{"compound": "monoclinic CoGe", "space_group": "C2/m", "system": "(100) surface, 17.1 Å film", "method": "PBEsol", "electronic density of states near the Fermi level (within about 0.2 eV) [states/eV per atom]": 0.699}
{"compound": "PtNi2", "space_group": "I4/mmm", "system": "(100) surface, 4.0 Å film", "method": "LDA", "remark": "doubtful: the cell's symmetry or starting geometry may have kept it from a lower structure", "electronic density of states near the Fermi level (within about 0.2 eV) [states/eV per atom]": 1.868, "spin polarization P close to the Fermi level [%]": -59.02, "largest atomic spin magnetic moment [μB]": 0.806}
{"compound": "Si2GeSn", "space_group": "R3m", "method": "PBE", "remark": "doubtful", "electronic density of states near the Fermi level (within about 0.2 eV) [states/eV per atom]": 0.062}
{"compound": "(311)-oriented aluminium surface", "system": "slab thickness = 6.1 Å", "method": "LDA", "electronic density of states near the Fermi level (within about 0.2 eV) [states/eV per atom]": 0.363}
{"compound": "HfAl", "space_group": "P-6m2", "method": "RPBE", "electronic density of states near the Fermi level (within about 0.2 eV) [states/eV per atom]": 1.117, "mean carrier speed at the Fermi energy [10⁵ m/s]": 3.661}
{"compound": "(010)-oriented VWGe2Si2 surface", "space_group": "Cmmm", "system": "slab thickness = 4.0 Å", "method": "PBE", "electronic density of states near the Fermi level (within about 0.2 eV) [states/eV per atom]": 1.248}
{"compound": "TiRe", "system": "(010) surface slab, approx. thickness: 9 Å, orientation: {110} (parent cubic basis), substitution: Hf for outermost Ti", "method": "PBE", "electronic density of states near the Fermi level (within about 0.2 eV) [states/eV per atom]": 1.075}
{"compound": "TiSb2", "system": "(101) film, about 11 Å thick", "method": "LDA", "electronic density of states near the Fermi level (within about 0.2 eV) [states/eV per atom]": 0.644}
{"compound": "(001)-oriented TiIrSi2 surface", "space_group": "P21/m", "system": "slab thickness = 18.1 Å", "method": "LDA", "electronic density of states near the Fermi level (within about 0.2 eV) [states/eV per atom]": 0.544}
{"compound": "(110)-oriented NiCuAl2 surface", "space_group": "P4/mmm", "system": "slab thickness = 6.2 Å", "method": "PBE", "electronic density of states near the Fermi level (within about 0.2 eV) [states/eV per atom]": 0.427}
{"compound": "(100)-oriented GaAl surface", "space_group": "Aem2", "system": "slab thickness = 18.3 Å", "method": "PBEsol", "remark": "doubtful", "electronic density of states near the Fermi level (within about 0.2 eV) [states/eV per atom]": 0.199}
{"compound": "PdCrSb2", "system": "(10-10) film, about 7 Å thick", "method": "AM05", "electronic density of states near the Fermi level (within about 0.2 eV) [states/eV per atom]": 0.571, "spin polarization P close to the Fermi level [%]": 37.27, "largest atomic spin magnetic moment [μB]": 3.376}
{"compound": "(110)-oriented RuNiAl2 surface", "space_group": "P4/mmm", "system": "slab thickness = 12.6 Å", "method": "r²SCAN", "electronic density of states near the Fermi level (within about 0.2 eV) [states/eV per atom]": 0.443}
{"compound": "rock-salt TiN", "space_group": "Fm-3m", "system": "(110) surface, 7.4 Å film", "method": "PBEsol", "electronic density of states near the Fermi level (within about 0.2 eV) [states/eV per atom]": 0.499}
{"compound": "platinum digermanide", "space_group": "Pnnm", "method": "LDA", "electronic density of states near the Fermi level (within about 0.2 eV) [states/eV per atom]": 0.340}
{"compound": "(100)-oriented TiGeSb surface", "space_group": "P4/nmm", "system": "slab thickness = 3.7 Å", "method": "PBEsol", "electronic density of states near the Fermi level (within about 0.2 eV) [states/eV per atom]": 0.884}